Calculated properties

[DFT-HSE06] amorphous InGaZnO4, ruthenium-on-indium substitution, arithmetic mean over sites (remark: this method failed its lab check; a learned potential made the glass): effective correlation energy U (charge +2) = 1.10 eV, effective correlation energy U (charge +1) = 1.01 eV, effective correlation energy U (charge 0) = 1.34 eV
[DFT-HSE06] amorphous SiO2, interstitial nickel, arithmetic mean over sites (remark: this method failed its lab check; a learned potential made the glass; HSE06 spreads holes too much in silica): effective correlation energy U (charge +1) = 3.22 eV
[DFT-HSE06] amorphous Sc2O3, carbon-on-oxygen substitution, arithmetic mean over sites (remark: this method failed its lab check; a learned potential made the glass): effective correlation energy U (charge +1) = 0.22 eV, effective correlation energy U (charge 0) = 0.22 eV, effective correlation energy U (charge -1) = -0.23 eV
[DFT-HSE06] amorphous SrTiO3, interstitial Cu, mean over sites (remark: this method failed its lab check; a learned potential made the glass): effective correlation energy U (charge +2) = 1.44 eV
[DFT-HSE06] amorphous TiO2, copper-on-titanium substitution, arithmetic mean over sites (remark: this method failed its lab check; a learned potential made the glass): effective correlation energy U (charge -2) = 2.30 eV
[DFT-HSE06] amorphous Al2O3, oxygen vacancy defect, arithmetic mean over sites (remark: this method failed its lab check; a learned potential made the glass): effective correlation energy U (charge +1) = -1.07 eV, effective correlation energy U (charge 0) = 2.31 eV, effective correlation energy U (charge -1) = -0.67 eV
[DFT-HSE06] amorphous Si2N2O, iridium-on-silicon substitution, arithmetic mean over sites (remark: this method failed its lab check in oxides; a learned potential made the glass): effective correlation energy U (charge 0) = 1.20 eV, effective correlation energy U (charge -1) = 1.18 eV
[DFT-HSE06] amorphous ZrO2, lead-on-zirconium substitution, arithmetic mean over sites (remark: this method failed its lab check; a learned potential made the glass): effective correlation energy U (charge -1) = -0.60 eV
[DFT-HSE06] amorphous La2Si2O7, Zr on La's site, mean over sites (remark: this method failed its lab check; a learned potential made the glass): effective correlation energy U (charge 0) = -0.06 eV
[DFT-HSE06] amorphous Si3N4, interstitial nickel, arithmetic mean over sites (remark: this method failed its lab check in oxides; a learned potential made the glass): effective correlation energy U (charge +1) = 1.57 eV